Computed values

PBEsol ΔSCF on r2SCAN+rVV10 geometries run on bare Si(100), with buckled dimers (p(2×2)), F atom (in C4F6, which has no bond to the surface; bonded to C; F-C 1.35 Å; one of 4 alike) of reacted octafluorocyclobutane (split into C4F6 (with no bond to the surface) and 2 × F (on Si)), coverage 0.85 per nm² (remark: its lab check passed, but had no case like this; other products may be lower) finished: core-level F 1s binding energy (from the vacuum level of the adsorbate-free surface, calibrated to one measured line) = 693.03 eV
r2SCAN ΔSCF on r2SCAN+rVV10 geometries run on (101)-oriented α-cristobalite SiO2 with a single-silanol surface concentration of 4.9 × 10¹⁴ cm⁻², F atom (in F4P; bonded to P; F-P 1.55 Å; one of 2 alike) of reacted PF5 (split into F4HOP (with OH from the slab, with no bond to the surface) and F (on Si)), adsorbate coverage of 0.61 per nm² (remark: its lab check passed, but had no case like this; other products may be lower) finished: core-level F 1s binding energy (from the vacuum level of the adsorbate-free surface, calibrated to one measured line) = 693.67 eV
HSE06 ΔSCF on r2SCAN+rVV10 geometries run on clean α-Al2O3(0001), F atom (in F4Mo; bonded to Mo, and to Al of the surface) of reacted MoF6 (split into F4Mo (on Al and O) and 2 × F (on Al)), adsorbate coverage of 0.73 per nm² (remark: its lab check passed, but had no case like this; other products may be lower) finished: core-level F 1s binding energy (from the vacuum level of the adsorbate-free surface, calibrated to one measured line) = 691.08 eV
r2SCAN ΔSCF on r2SCAN+rVV10 geometries run on fluorinated m-HfO2(-111) slab with 18.3 F atoms per nm² of surface, surface F atom (bonded to Hf; 0.5 Å below the adsorbate-free surface's top heavy atom) beside intact adsorbed MeOH, adsorbate coverage of 0.76 per nm² (remark: its lab check passed, but had no case like this; the surface is metastable, as it has a lower form; a bond of the surface opens) finished: core-level F 1s binding energy (from the vacuum level of the adsorbate-free surface, calibrated to one measured line) = 691.16 eV
r2SCAN ΔSCF on r2SCAN+rVV10 geometries run on β-Si3N4(0001) with 6.0 NH2 and 6.0 NH per nm², F atom (bonded to Si of the surface; accepting an H bond from N) of reacted XeF2 (split into Xe (with no bond to the surface), F (with no bond to the surface) and F (on Si)), coverage 0.67 per nm² (remark: its lab check passed, but had no case like this; other products may be lower) finished: core-level F 1s binding energy (from the vacuum level of the adsorbate-free surface, calibrated to one measured line) = 689.67 eV